Simulation summary

interstitial O near the a-HfO2/a-In2O3 interface, at a depth of 0.3 Å in amorphous HfO2 from interface 2, bonded to 1 Hf + 2 O for q = +2 and to 3 Hf for q = -2 by HSE06 (remark: one site in one model; a metastable level; this method missed its lab check) → Et − Ev (+2/+1), a-In2O3 1.03 eV, (+2/+1) charge transition level below the CBM of amorphous In2O3 1.00 eV, Et − Ev (+2/+1), a-HfO2 1.04 eV, (+2/+1) charge transition level below the CBM of amorphous HfO2 4.52 eV